Formula, Case, Method, Remark, Shortest bond length O-Hf [Å], Longest bond length O-Hf [Å], Bond length O-C (to the adsorbate) [Å]
"hydroxylated monoclinic HfO2(-111), with 2.3 terminal OH and 2.3 bridging OH per nm²", "surface O atom (bonded to 2 Hf, and to C of the adsorbate; 0.4 Å below the adsorbate-free surface's top heavy atom) beside reacted CF2 (split into CHF (with H from the slab, on O) and F (on Hf)), coverage 0.76 per nm²", r2SCAN+rVV10, other products may be lower, 2.23, 2.64, 1.21